DFT results

LDA predicts that an ultrathin sheet of NbSe<sub>2</sub>I<sub>2</sub> (C2/m) (1L) has an electron affinity of 4.27 eV.
PBEsol gives LuScO3 (P63/mmc) a mean atomic volume of 13.0 A^3/atom.